DFT results

Cu3AsS4 (P-43m), magnesium atom occupying an arsenic lattice site, 1 in 4 by DFT (PBEsol) → ΔE_sub -2.01 eV
Zn3MgBa2Si4 (P-4m2), lithium atom occupying a zinc lattice site (4-fold site), 1 in 12 by PET-OMat-S (machine-learned potential) → ΔE_sub 0.08 eV
Mo2KO2Cl7 (C2/c), sulfur atom occupying a chlorine lattice site (site 4 of 4), 1 in 14 by HSE06 hybrid DFT → ΔE_sub 1.59 eV
Ca3LaPd4 (P4/mmm), Sr substituting for La, 1 in 4 by r2SCAN meta-GGA → ΔE_sub 0.52 eV